Calculated properties

NbMnP in Pnma, no. 62 was studied in DFT (LDA), where its net magnetic moment μ equals 0.3 Bohr magnetons per atom.

The (010) surface of Cd3HgS2Se2 in Cm, no. 8 (4.3 Å film) was studied in PBE+D3, where its conduction band minimum below the vacuum level equals 3.9 eV.

rock-salt HfN was studied in LDA (VWN), where its average DOS within approximately ±0.2 eV of the Fermi level equals 0.309 states/eV per atom and its mean magnitude of the group velocity on the Fermi surface equals 10.81 10⁵ m/s.

Within DFT-PBE, a Mn_{Mo} center in cubic Mo4GaS8 (1 in 8) is found to have a length of lattice vector a of 9.762 angstrom, a ⟨d⟩ from the doped site to its 9 NNs of 2.517 angstrom and a relative variation of the volume per atom of -1.572 %.